Computed values

hexagonal CdSe, (10-10) facet, 11.4-Å-thick slab
functional: WC
ionization energy: 5.7 eV
experiment: CdSe (wurtzite, P63mc): ionisation energy 6.62 eV (photothreshold)

wurtzite HgTe, (10-10) facet, 4.0-Å-thick slab
functional: r2SCAN+D4
ionization energy: 5.1 eV
experiment: HgTe (F-43m): ionisation energy 5.5 eV (photoelectric threshold)

GaAl2PAs2 (P3m1, no. 156), (11-20) facet, 5.9-Å-thick slab
functional: GGA-PBEsol
ionization energy: 5.4 eV

In5P2Sb3 (Imm2, no. 44), (1 0 0) facet, 6.6-Å-thick slab
functional: HSE03
ionization energy: 5.1 eV

BiSbGa2Te6 (Pm, no. 6), 2D form, 1-layer-thick film
functional: DFT-LDA
remark: doubtful
ionization energy: 5.0 eV

BiIn2SbTe6, 2D form
functional: HSE
remark: doubtful
ionization energy: 5.5 eV

Ge4H, 2D form
functional: WC
ionization energy: 4.3 eV

Mg2ZnCl6, 2D form
functional: GGA-PBE
ionization energy: 8.0 eV

wurtzite MgO, (10-10) facet, 8.6-Å-thick slab
functional: HSE
ionization energy: 6.6 eV
experiment: MgO (Fm-3m): ionisation energy 9.1 eV (UPS)

MgCdSSe (R3m, no. 160), (11-20) facet, 8.3-Å-thick slab
functional: LAK
ionization energy: 6.6 eV

Sn3GeSe4 (Cm, no. 8), 2D form, 1-layer-thick film
functional: r2SCAN+rVV10
remark: doubtful
ionization energy: 4.3 eV

In2GaAlP4 (P3m1, no. 156), (11-20) facet, 8.1-Å-thick slab
functional: GGA-PBE
ionization energy: 5.5 eV

sanmartinite (ZnWO4), (0 0 1) facet, 10.0-Å-thick slab
functional: GGA-PBE
ionization energy: 7.7 eV

BeO (P4_2/mnm, no. 136), (1 0 0) facet, 11.5-Å-thick slab
functional: GGA-PBEsol
ionization energy: 7.0 eV

Y2Ni2BiSb (R3m), (11-20) surface, 4.5 Å film
functional: GGA-PBEsol
ionization energy: 3.5 eV

Rb2ClI (P4/mmm, no. 123), (1 1 0) facet, 14.6-Å-thick slab
functional: HSE06@PBE
ionization energy: 5.8 eV